Computed values

LDA run on Sn, (001) film, about 9 Å thick, with Si for the outermost Sn finished: calculated bandgap = 0.00 eV
EAM (force field) run on AgCuAl2 [P4mm] finished: volume = 15.6 Å^3/atom
PBEsol run on Al4PAs3 [Amm2] (remark: doubtful) finished: mean high-frequency relative permittivity = 9.237, static refractive index n(0) averaged over directions = 3.039
WC run on Cd2SSe(110) slab [P4/mmm], 8.3 Å thick film (remark: doubtful: it includes the strain energy of another functional's geometry) finished: surface energy = 0.34 J/m²
optB88-vdW run on Si5C2Ge3 [Cm] finished: electronic density of states near the Fermi level (within about 0.4 eV) = 0.180 states/eV per atom
PBE+D3 run on wurtzite zinc sulphide(10-10) slab, 16.4 Å thick film (remark: doubtful: it includes the strain energy of another functional's geometry) finished: surface energy = 0.65 J/m²
r2SCAN run on TiAl (titanium aluminide) [P-3m1], (10-10) surface, 5.1 Å thick film finished: workfunction = 4.23 eV
RPBE run on Ge2Si [P3m1], neutral Si vacancy (next to 4 Ge), 36-atom cell, Si-rich (remark: doubtful: it includes the strain energy of another functional's geometry) finished: defect formation energy = 2.16 eV
SevenNet-0 (machine-learned potential) run on Ni2B (dinickel boride) [I4/mcm], neutral hydrogen interstitial (H_i), B-rich case, periodic cell with 24 atoms finished: defect formation energy = 1.00 eV
LDA run on ilmenite-type manganese metagermanate, germanium-site indium (In_Ge), 1 of 8 replaced finished: total spin moment ms of the cell = 1 Bohr magnetons, largest local spin magnetic moment μ_spin = 4.689 Bohr magnetons
revTPSS run on Li4Cd2SiGeO8 [C2] (remark: doubtful) finished: hole effective mass mh* harmonically averaged over directions = 3.175 mₑ
PBEsol run on SrCu2Sb2 [P4/nmm], neutral copper-site vacancy (V_Cu) (4-fold site), 30 atoms/cell finished: mean outward relaxation of the nearest neighbours around the defect = -0.018 Å, largest displacement of a host atom = 0.055 Å
SevenNet-l3i5 (machine-learned potential) run on CrNiTe2 [Imm2], (010) surface, 5.7 Å film finished: surface energy = 0.74 J/m²
LDA run on LaYGeI2 [R3m], sheet, 1 layer (remark: doubtful) finished: conduction band minimum below the vacuum level = 4.67 eV
PBE0@PBE run on HgP4 [P21/c], (010) surface, 10.4 Å film finished: conduction band minimum below the vacuum level = 3.84 eV
PBE run on PtPdGeSi(010) slab [Pmc21], 18.5 Å thick film finished: electronic density of states near the Fermi level (within about 0.2 eV) = 0.403 states/eV per atom
rev-vdW-DF2 run on Pb3Se2Te(010) slab [C2/c], 19.8 Å thick film (remark: doubtful: it includes the strain energy of another functional's geometry) finished: surface energy = 0.49 J/m²
PBEsol run on FeCoB2(010) slab [Pmc21], 3.9 Å thick film finished: net spin moment = 0.79 μB/atom
PBEsol run on η-AuSn4 [Ccce], (001) surface, 9.8 Å film finished: mean nearest-neighbour (NN) spacing = 2.774 Å, geometric slab thickness excluding atomic radii = 8.722 Å, shortest interatomic distance d_min = 2.722 Å
LDA run on HgZnS2 [P3m1] finished: calculated bandgap = 0.45 eV
SevenNet-l3i5 (machine-learned potential) run on Fe3C2 [I4/mmm] (remark: doubtful: it relaxed to a cell whose proportions differ from the given one's by over 8%) finished: bulk modulus B0 = 336 GPa
PBEsol run on HfTiO4 (hafnium titanate) [P21/m] finished: unit-cell edge length a = 6.174 Å, cell parameter along the b axis = 3.848 Å, lattice parameter c = 9.275 Å
PBEsol run on Sc2InN3(100) slab [C2/m], 20.4 Å thick film finished: ionization energy = 4.14 eV
r2SCAN run on Sn3CGe2 [P3m1], neutral interstitial germanium (Ge_i), 24-site supercell, all Δμ = 0 relative to the elemental phases finished: defect formation energy = 1.87 eV
rVV10 run on SnWS2Se2 [P-6m2] finished: calculated bandgap = 0.00 eV
PBEsol run on MgCdSSe [P3m1] finished: volume = 25.3 Å^3/atom
rev-vdW-DF2 run on Sn2SSe3 [P21/m] finished: calculated lowest direct bandgap = 0.606 eV
rev-vdW-DF2 run on MoReS4 [Pmmn] finished: electronic density of states near the Fermi level (within about 0.4 eV) = 0.419 states/eV per atom
HSE06 run on Li2AgCl3(010) slab [Immm], 10.5 Å thick film finished: ionization energy = 6.84 eV
PBEsol run on Ca2ZnCoSi4O12 [C2] finished: average distance from Co to its 6 nearest neighbors = 2.083 Å, average distance from Zn to its 6 nearest neighbors = 2.094 Å
PBEsol run on KRbWCl6 [F-43m] finished: bulk modulus B0 = 16 GPa
PBEsol run on NaLi2Rh3O6 [C2/m] finished: calculated bandgap = 1.28 eV